{"compound": "clean (001)-oriented slab of monoclinic WO3", "system": "etch step *OH + *OH → *O + H2O(g) (H2O forming from OH and a neighbouring OH; once the site has reacted with 2 HF), 1.08 nm² slab cell", "method": "r2SCAN+rVV10", "atomic charge of the reacting W atom at the transition state from Bader analysis [e]": 3.15, "atomic charge of the reacting H atom at the transition state from Bader analysis [e]": 0.65}